With r²SCAN, we obtain for a random alloy of Ni3Si0.5Fe0.5 (Pm-3m) a formation energy per atom of -0.3 eV atom⁻¹. With r²SCAN, we obtain for a (110)-oriented surface of Sc2S (P4/nmm, no. 129) (top layer Sc2S, then Sc2S) an E_surf of 0.9 J/m^2.